DFT results

compound & symmetry & theory & remark & result \\
\hline
ordered KRhSe1.5S0.5 & Cm, #8 & HSE06 & - & average distance from Se to its 3 nearest neighbors 2.505 angstrom; average distance from S to its 3 nearest neighbors 2.438 angstrom \\
W2Mo2S2Te5Se & Cm & HSE06+D3 & - & average distance from Se to its 3 nearest neighbors 2.512 angstrom; average distance from Te to its 3 nearest neighbors 2.696 angstrom \\
InCuHfSe3 & P21/m & r2SCAN & - & average distance from Se to its 3 nearest neighbors 2.599 angstrom \\
ordered MoSe0.75Te1.25 & Cm, #8 & r2SCAN+rVV10 & - & average distance from Se to its 3 nearest neighbors 2.551 angstrom \\
MnS2Se4Ti2 & C2/m, #12 & r2SCAN+rVV10 & - & average distance from Se to its 3 nearest neighbors 2.533 angstrom; average distance from S to its 3 nearest neighbors 2.385 angstrom \\
GeLi2RaSe3Te & Cm, #8 & HSE06 & - & average distance from Se to its 3 nearest neighbors 2.575 angstrom; average distance from Te to its 3 nearest neighbors 2.765 angstrom \\
S2Se2SnZn2 & P2, #3 & HSE06 & - & average distance from Se to its 3 nearest neighbors 2.494 angstrom; average distance from S to its 3 nearest neighbors 2.384 angstrom \\
Ag2Sb2SeS5 & Cm & r2SCAN & - & average distance from Se to its 3 nearest neighbors 2.494 angstrom; average distance from S to its 3 nearest neighbors 2.596 angstrom \\
Ti3Se2S3Te & P1 & r2SCAN+D3(BJ) & - & average distance from Se to its 3 nearest neighbors 2.551 angstrom \\
Ga8Te5Se2S & Pm & r2SCAN+D3(BJ) & - & average distance from Se to its 3 nearest neighbors 2.488 angstrom; average distance from S to its 3 nearest neighbors 2.400 angstrom \\
MnPtSeS3 & Pm & r2SCAN+rVV10 & not the ground state & average distance from Se to its 3 nearest neighbors 2.490 angstrom; average distance from S to its 3 nearest neighbors 2.375 angstrom \\
In3S5SeY3 & Cm, #8 & PBEsol & - & average distance from Se to its 3 nearest neighbors 2.866 angstrom; average distance from S to its 3 nearest neighbors 2.715 angstrom \\